DFT results

| Compound | Case | Functional | Remark | Result |
|---|---|---|---|---|
| Si(100)-(2×1), with one H on each dimer atom | C atom (in C3H7Cl2Si; bonded to 3 H and C) of the adsorbed product of the step Si-H* + Si(nPr)Cl3 → Si-Si(nPr)Cl2* + HCl, coverage 0.85 per nm² | r2SCAN on r2SCAN+rVV10 geometries | the product may have lower forms | atoms-in-molecules (AIM) charge on C in the ground state -0.05 e; net Bader charge of the core-ionized carbon atom, core-hole charge included -1.14 e; number of electrons gained by the adsorbate on core-hole formation from Bader analysis, which overestimates the charge transfer 0.23 |
| low quartz (O₂Si) | S_O–C_Si complex, charge 0, atom: C with 3 O at 1.38 to 1.40 Å and 1 S at 1.86 Å, part of the defect | DFT (r2SCAN) | - | QTAIM atomic charge of C in the ground state 1.75 e |
| hydroxylated monoclinic HfO2(-111), with 2.3 terminal OH and 2.3 bridging OH per nm² | C atom (in C4H10O3P; bonded to 3 H and C) of reacted BuPO3H2 (split into C4H10O3P (on Hf) and H (on O)), coverage 0.76 per nm² | r2SCAN on r2SCAN+rVV10 geometries | other products may be lower | atoms-in-molecules (AIM) charge on C in the ground state 0.05 e; net Bader charge of the core-ionized carbon atom, core-hole charge included -1.08 e; number of electrons gained by the adsorbate on core-hole formation from Bader analysis, which overestimates the charge transfer 0.06 |
| pristine (0001) facet of hexagonal-phase La₂O₃ | C atom (in C2H3O2; bonded to 2 O and C, and to La of the surface) of reacted acetic acid (split into C2H3O2 (on La) and H (on O)), surface coverage 0.83 nm⁻² | r2SCAN on r2SCAN+rVV10 geometries | other products may be lower; a little less sure, as it converged slowly | net Bader charge of the core-ionized carbon atom, core-hole charge included 0.43 e; number of electrons gained by the adsorbate on core-hole formation from Bader analysis, which overestimates the charge transfer 0.22 |
| TiN(111), with a full layer of O in the places of the next N, and H on one O in three | C atom (in C6H19N2Si, which has no bond to the surface; bonded to 3 H and N; C-N 1.49 Å; one of 3 alike) of reacted SiMe2(NMe2)2 (turned into C6H19N2Si (with H from the slab, with no bond to the surface)), coverage 1.08 per nm² | r2SCAN on r2SCAN+rVV10 geometries | an idealized termination; other products may be lower | atoms-in-molecules (AIM) charge on C in the ground state 0.28 e; initial-state C 1s CLS range over like atoms (max − min) 0.08 eV |
| clean (0001)-oriented α-Al₂O₃ surface | C atom (in C2H3O2; bonded to 3 H and C) of reacted acetic acid (split into C2H3O2 (on Al) and H (on O)), surface coverage 0.73 nm⁻² | r2SCAN on r2SCAN+rVV10 geometries | other products may be lower | atoms-in-molecules (AIM) charge on C in the ground state -0.05 e; net Bader charge of the core-ionized carbon atom, core-hole charge included -1.08 e; number of electrons gained by the adsorbate on core-hole formation from Bader analysis, which overestimates the charge transfer 0.08 |
| clean (110) surface of tungsten | C atom (in C2H6N; bonded to 3 H and N; one of 2 alike) of the adsorbed product of the step Hf(NMe2)4 → Hf(NMe2)3* + NMe2*, surface coverage 0.88 nm⁻² | r2SCAN on r2SCAN+rVV10 geometries | the product may have lower forms | atoms-in-molecules (AIM) charge on C in the ground state 0.37 e; net Bader charge of the core-ionized carbon atom, core-hole charge included -0.79 e; number of electrons gained by the adsorbate on core-hole formation from Bader analysis, which overestimates the charge transfer 0.59; initial-state C 1s CLS range over like atoms (max − min) 0.20 eV |
| amorphous InGaZnO4 with 6.9 OH per nm² | C atom (in CO2; bonded to 2 O, and to O of the surface) of reacted CO2 (turned into CHO3 (with OH from the slab, on In and Zn)), coverage 0.86 per nm² | r2SCAN on r2SCAN+rVV10 geometries | one small patch, and a learned potential made the glass; the surface is metastable, as it has a lower form; other products may be lower | atoms-in-molecules (AIM) charge on C in the ground state 2.31 e |
| clean (0001) surface of ruthenium | C atom (in C8H24N4Ta; bonded to 3 H and N; one of 8 alike) of reacted Ta(NMe2)5 (split into C8H24N4Ta (on Ru) and C2H6N (on Ru)), surface coverage 0.99 nm⁻² | r2SCAN on r2SCAN+rVV10 geometries | other products may be lower | atoms-in-molecules (AIM) charge on C in the ground state 0.30 e; net Bader charge of the core-ionized carbon atom, core-hole charge included -0.83 e; number of electrons gained by the adsorbate on core-hole formation from Bader analysis, which overestimates the charge transfer 0.69; initial-state C 1s CLS range over like atoms (max − min) 0.49 eV |
| clean (110) surface of molybdenum | C atom (in C11H13Hf; bonded to H, 2 C and Hf; one of 9 alike) of reacted HfCp2Me2 (split into C11H13Hf (on Mo) and CH3 (on Mo)), surface coverage 0.89 nm⁻² | r2SCAN on r2SCAN+rVV10 geometries | other products may be lower | atoms-in-molecules (AIM) charge on C in the ground state -0.25 e; net Bader charge of the core-ionized carbon atom, core-hole charge included -1.30 e; number of electrons gained by the adsorbate on core-hole formation from Bader analysis, which overestimates the charge transfer 0.73; initial-state C 1s CLS range over like atoms (max − min) 0.23 eV |
| gaseous triethoxoantimony (Sb(OEt)3) | C atom (bonded to 3 H and C; one of 3 alike), one molecule in free space | r2SCAN on r2SCAN+rVV10 geometries | - | atoms-in-molecules (AIM) charge on C in the ground state 0.01 e; net Bader charge of the core-ionized carbon atom, core-hole charge included -1.08 e; initial-state C 1s CLS range over like atoms (max − min) 0.26 eV |
| added carbon atom in amorphous Ta₃₆Si₁₄N₅₀ | in one cell, at the highest saddle of the easiest endless path, with nearby atoms N 1.37, Ta 2.05, Ta 2.15, Ta 2.43 Å away | DFT (r2SCAN) | a learned potential made the glass | C Bader charge -0.78 e; approximate partial volume of C 16.1 Å3; largest displacement of any host atom (here Ta) 0.42 angstrom |